Computed values

MACE-MPA-0 (machine-learned potential) gives LiLaCu4Ge4 (P4mm) (remark: without LO-TO splitting) a top zone-centre optical mode of 220 cm^-1. DFT-PBEsol gives AlIn2GaAs4 (P-42m) (-0.8% [001] uniaxial strain) (remark: without LO-TO splitting) a top zone-centre optical mode of 336 cm^-1.